Simulation summary

compound & system & theory & remark & result \\
\hline
a-HfO$_2$ (6.7 OH/nm²) & surface Hf atom (bonded to 6 O, and to N of the adsorbate; 3.0 Å below the adsorbate-free surface's top heavy atom) beside reacted Zr(NMe2)4 (turned into C8H25N4Zr (with H from the slab, on Hf and O)), at a coverage of 0.84/nm² & PBEsol ΔSCF on r2SCAN+rVV10 geometries & its lab check passed, but had no case like this; one small patch, and a learned potential made the glass; other products may be lower; less sure for a transition metal in a compound & Hf 4f7/2 chemical shift referenced to the substrate's own Hf 4f7/2 line 0.30 eV \\
α-cristobalite SiO2(101) with 4.9 single silanols per nm² & Hf atom (in Cl3H2HfO3Si; bonded to 3 O, and to 2 O of the surface) of the adsorbed product of the step Hf-O-H* + SiCl4 → Hf-O-SiCl3* + HCl (earlier: HfCl4 binds at O-H and loses Cl as HCl, then H2O replaces the grafted group's Cl with OH, releasing HCl (three times)), coverage 0.61 per nm² & HSE06 ΔSCF on r2SCAN+rVV10 geometries & not checked against measurements; the product may have lower forms; less sure for a transition metal in a compound & Hf 4f7/2 BE shift from Hf with 4 bonded Cl neighbors in HfCl$_4$ vapor -1.27 eV \\